Calculated properties

At the hybrid DFT (HSE06) level, the O-for-C substitution in the near-interface region of SiO₂ on polar-oriented 4H-SiC (0.5 Å from the SiO₂/4H-SiC(0001) interface (Si face, interface 1), on the SiC side, site bonded to 4 Si) (remark: one site in one model; shallow levels aren't counted; its depth differs with its charge) shows a favoured charge state with the Fermi energy at the 4H-SiC VBM of 2 e and a q(EF = EC), 4H-SiC of 0.00 e.